Q: What does B3LYP-D4/C-PCM give for the second TS in the Ge-O bond-breaking reaction of the GeO2 model cluster Ge(OH)3-OGe(OH)3 with OH⁻(aq) (2 further explicit waters, etchant at 1 mol/L, associative path; at this point: Ge-O breaks)?
A: The Ge–O distance to the leaving group is 2.529 angstrom and the magnitude of the imaginary wavenumber is 89 1/cm.

Q: What does B3LYP-D4/C-PCM give for the transition state in the aqueous cleavage of the Ge-O bond of Ge(GeH3)2(OH)-OGeH3 (a cluster model of germanium's native oxide) by water (3 further explicit waters, in pure water, direct path with no adduct; at this point: Ge-O forms, Ge-O breaks and 2 H transfers)?
A: The Ge–O distance to the leaving group is 2.266 angstrom, the magnitude of the imaginary wavenumber is 959 1/cm, the length of the forming Ge–O bond is 2.104 angstrom and the bond angle between the attacking and departing groups is 171 deg.

Task: estimate the B3LYP-D4/C-PCM result for the second transition state in the aqueous cleavage of the Ge-O bond of Ge(OH)3-OSiH3 (a cluster model of SiGe's oxide) by H3PO4 (4 further explicit waters, etchant at 1 mol/L, associative path; at this point: H transfer).
Answer: Ge–O distance to the leaving group 2.044 angstrom and magnitude of the imaginary wavenumber 393 1/cm

Q: What does B3LYP-D4/C-PCM give for the third transition state in the aqueous cleavage of the Ge-O bond of Ge(OH)-OGeOH (a cluster model of GeO) by water (3 further explicit waters, in pure water, associative path; at this point: Ge-O forms and Ge-O breaks)?
A: The Ge–O distance to the leaving group is 2.219 angstrom, the magnitude of the imaginary wavenumber is 41 1/cm, the length of the forming Ge–O bond is 3.019 angstrom and the bond angle between the attacking and departing groups is 171 deg.

Q: What does B3LYP-D4/C-PCM give for the second transition state in the aqueous cleavage of the Ge-O bond of Ge(OH)3-OSiH3 (a cluster model of SiGe's oxide) by HF (2 further explicit waters, etchant at 1 mol/L, associative path; at this point: H transfer)?
A: The Ge–O distance to the leaving group is 1.944 angstrom and the magnitude of the imaginary wavenumber is 510 1/cm.

Q: What does B3LYP-D4/C-PCM give for the first transition state in the aqueous cleavage of the Ge-O bond of GeH(GeH3)2-OH (a cluster model of germanium) by water (3 further explicit waters, in pure water, associative path; at this point: Ge-O forms and 2 H transfers)?
A: The Ge–O distance to the leaving group is 2.100 angstrom, the magnitude of the imaginary wavenumber is 400 1/cm, the length of the forming Ge–O bond is 2.295 angstrom and the bond angle between the attacking and departing groups is 168 deg.

Task: estimate the B3LYP-D4/C-PCM result for the second transition state in the aqueous cleavage of the Ge-O bond of Ge(GeH3)2(OH)-OGeH3 (a cluster model of germanium's native oxide) by H3PO4 (3 further explicit waters, etchant at 1 mol/L, associative path; at this point: H transfer).
Answer: Ge–O distance to the leaving group 1.873 angstrom and magnitude of the imaginary wavenumber 482 1/cm

Task: estimate the B3LYP-D4/C-PCM result for the fourth transition state in the aqueous cleavage of the Ge-O bond of Ge(OH)-OGeOH (a cluster model of GeO) by F⁻ (3 further explicit waters, etchant at 1 mol/L, associative path; at this point: Ge-F forms and Ge-O breaks).
Answer: Ge–O distance to the leaving group 2.245 angstrom, magnitude of the imaginary wavenumber 62 1/cm, length of the forming Ge–F bond 2.824 angstrom and bond angle between the attacking and departing groups 167 deg

Q: What does B3LYP-D4/C-PCM give for the intermediate in the aqueous cleavage of the Ge-O bond of Ge(GeH3)2(OH)-OGeH3 (a cluster model of germanium's native oxide) by F⁻ (3 further explicit waters, etchant at 1 mol/L, associative path; at this point: adduct)?
A: The Ge–O distance to the leaving group is 1.889 angstrom, the interatomic distance between Ge and F in the new bond is 2.228 angstrom and the angle of the new bond relative to the bond to the leaving group is 172 deg.

Task: estimate the B3LYP-D4/C-PCM result for the third transition state for cleavage of the Ge–O bond in the GeO2 cluster model Ge(OH)3-OGe(OH)3 by HF2⁻ in aqueous solution (6 further explicit waters, etchant at 1 mol/L, associative path; at this point: Ge-O breaks) (remark: the vibrations don't confirm a saddle).
Answer: Ge–O distance to the leaving group 2.634 angstrom and magnitude of the imaginary wavenumber 17 1/cm